When a surface Rh atom (bonded to 9 Rh, and to Si of the adsorbate; level with the adsorbate-free surface's top heavy atom; one of 2 alike) beside reacted SiBr4 (split into BrSi (on Rh) and 3 × Br (on Rh)) on bare Rh(111) (coverage 1.01 per nm²) is calculated with PBEsol ΔSCF on r2SCAN+rVV10 geometries (remark: its lab check passed, but had no case like this; other products may be lower), the Rh 3d5/2 BE (vs. E_F, one-point calibration to experiment) is 306.92 eV and the XPS chemical shift of Rh 3d5/2 from the substrate component is -0.30 eV.